Simulation summary

Formula, Symmetry, Method, Formation energy [eV/atom]
Sr₄CaSi₂, "C2/m, No. 12", DFT-r2SCAN, -0.41